DFT-PBEsol predicts that CrTi3ZrN5 (I4mm) has a mean density of states in a window of roughly ±0.2 eV centred on E_F of 0.366 states/eV per atom, a spin polarization P close to the Fermi level of -11.54 % and a maximum atom-resolved spin moment of 1.992 μB.

vdW-DF-cx predicts that Sr2BiTaO6 (R-3) (remark: doubtful) has an average electron effective mass of 0.52 mₑ.

HSE06@PBE predicts that potassium fluorohafnate (Fm-3m) has a theoretical band gap E_g of 9.44 eV.

PET-OMat-S (machine-learned potential) predicts that TaNbO4 (Cmmm) (remark: without LO-TO splitting) has a highest Γ-point phonon frequency of 664 cm^-1.